V5Mo4Pd in P4/mmm
functional: r2SCAN meta-GGA
Curie temp.: 180 K

IrNaKBr6 in P312, No. 149
functional: r2SCAN meta-GGA
Curie temp.: 69 K
mean-field critical temperature: 100 K
Weiss constant θ: 100 K
magnon stiffness constant D: 336 meV Å²
exchange stiffness constant A_ex: 0.47 pJ/m

Cr4MnCoS8 in F-43m, No. 216
functional: r2SCAN meta-GGA
Curie temp.: 185 K
mean-field critical temperature: 269 K
Weiss constant θ: -55 K
magnon bandwidth: 80 meV
magnon stiffness constant D: 97 meV Å²
exchange stiffness constant A_ex: 2.2 pJ/m

RuMnLaCaO6 in Pc, No. 7
functional: r2SCAN meta-GGA
Curie temp.: 295 K
mean-field critical temperature: 437 K
magnon bandwidth: 105 meV
magnon stiffness constant D: 481 meV Å²

La5V3O7Se6 in Pmmn
functional: r2SCAN meta-GGA
Curie temp.: 31 K
mean-field critical temperature: 118 K
Weiss constant θ: 106 K
magnon bandwidth: 92 meV
magnon stiffness constant D: 41 meV Å²
exchange stiffness constant A_ex: 0.17 pJ/m

PtY2La in Pnma, No. 62
functional: r2SCAN meta-GGA
Curie temp.: 48 K
mean-field critical temperature: 56 K
Weiss constant θ: 55 K
magnon bandwidth: 158 meV

Ag4InF8 in R-3m
functional: r2SCAN meta-GGA
Curie temp.: 55 K
magnon stiffness constant D: 140 meV Å²
exchange stiffness constant A_ex: 0.25 pJ/m

Hf6MnTe2 in P-62m
functional: r2SCAN meta-GGA
Curie temp.: 394 K

CuEuKH4 in P21/m, No. 11
functional: r²SCAN+U
Curie temp.: 7.0 K
mean-field critical temperature: 20 K
Weiss constant θ: 20 K
magnon bandwidth: 3.4 meV
magnon stiffness constant D: 1.1 meV Å²
exchange stiffness constant A_ex: 0.03 pJ/m

Ni2CdTeO6 in R3, No. 146
functional: r2SCAN meta-GGA
Curie temp.: 104 K
mean-field critical temperature: 167 K
Weiss constant θ: -178 K
magnon bandwidth: 45 meV

Sr4Nb3MoO12 in Im-3m
functional: r2SCAN meta-GGA
Curie temp.: 653 K
mean-field critical temperature: 774 K
Weiss constant θ: 774 K

ZrRb3F8 in I-42m, No. 121
functional: r2SCAN meta-GGA
Curie temp.: 14 K
magnon stiffness constant D: 103 meV Å²
exchange stiffness constant A_ex: 0.19 pJ/m

AlZnSc3 in Cmcm, No. 63
functional: r2SCAN meta-GGA
Curie temp.: 271 K
magnon stiffness constant D: 528 meV Å²
exchange stiffness constant A_ex: 2.7 pJ/m

Ti3Fe2Al3 in P-62m
functional: r2SCAN meta-GGA
Curie temp.: 410 K

AlFe2Si in P4/mmm, No. 123
functional: r2SCAN meta-GGA
Curie temp.: 18 K
mean-field critical temperature: 20 K
Weiss constant θ: 20 K
magnon bandwidth: 95 meV

Mn4CaO8 in R-3m, No. 166
functional: r2SCAN meta-GGA
Curie temp.: 159 K
mean-field critical temperature: 279 K
Weiss constant θ: -124 K
magnon bandwidth: 56 meV
magnon stiffness constant D: 123 meV Å²
exchange stiffness constant A_ex: 1.2 pJ/m